Computed values

Calculations on Y2Zn15Ga2 (space group R-3m) with r2SCAN yield an E_form of -0.3 eV/atom.
Calculations on NaBi3 intermetallic (space group No. 47) with r2SCAN yield an E_form of -0.1 eV/atom.
Calculations on a (310) slab of lanthanum germanide (La4Ge3) (space group No. 220) with r2SCAN yield a surface energy γ of 1.0 J m-2.
With r2SCAN, we obtain for Ta6O5N2 (space group No. 139) a density of 12.79 g cm⁻³, an energy relative to the most stable decomposition products of 193 meV atom⁻¹, a cohesion energy of 7.41 eV/atom and an electronic density of states at the Fermi level N(EF) of 0.09 per eV per atom.
With HSE06+D3, we obtain for SeCl2 (space group P212121) (remark: with a line 67% as strong at 363 cm⁻¹) a dominant Raman peak frequency from the HSE06 hybrid functional of 73 1/cm.
With r2SCANh, we obtain for PbBiTe4 (space group R-3m) a calculated VBM–CBM gap of 0.8 eV.
Calculations on BaBe8As2P4 (space group No. 119) with r2SCAN+rVV10 yield a mean atomic volume of 15 Å³ per atom.
Calculations on Bi3SbS6 (space group No. 166) (temperature: 900, bands: hse06, doping: 19) with Boltzmann transport at a constant relaxation time (r2SCAN's bands fitted to HSE06's, without spin-orbit coupling) yield a thermopower at n = 10¹⁹ cm⁻³ and T = 900 K within the constant scattering time approximation of -320 μV K⁻¹, a transport effective mass at an electron density of 10¹⁹ cm⁻³ and 900 K of 0.31 m_e, a Nv*K* for 10¹⁹ electrons/cm³ at T = 900 K of 1.5, a maximum n-type power factor at 900 K (τ = 10 fs) of 15.0 μW/(cm K²), a doping-optimised n-type power factor along the most favourable axis at 900 K for a 10 fs scattering time of 22.4 μW/(cm K²) and an n-type PF_best/PF_worst at 900 K and the optimal doping for the best axis of 112.9.
With r2SCAN, we obtain for a (101) slab of yttrium nickel indium antimonide (Y3Ni3InSb2) (space group No. 44) (spin-restricted) a surface energy γ of 1.3 J m-2.
Calculations on Ti4N3Cl2 (space group No. 164) (spin-orbit: if heavy) with anisotropic Eliashberg theory in r2SCAN yield a superconducting transition temperature from anisotropic Eliashberg theory in r2SCAN, including any correction for spin-orbit coupling of 4.9 K.
With HSE06, we obtain for α-lanthanum disulphide (space group No. 14) (carriers: electrons) a minimum eigenvalue of the electron effective mass tensor at the HSE06 level of 0.33 m_e, an effective mass m* of electrons along the axis of largest mass from the HSE06 hybrid functional of 0.57 m_e, a conduction-band DOS effective mass from HSE06 of 0.40 m_e, an assured HSE06 electron DOS effective mass of 0.40 m_e, an n-type Fermi surface complexity factor Nv*K* from HSE06 of 1 and an assured Fermi surface complexity factor for electrons from HSE06 of 1.
With r2SCAN, we obtain for L21 MgNi2Sn(221) surface (spin-restricted) a surface energy γ of 1.3 J m-2.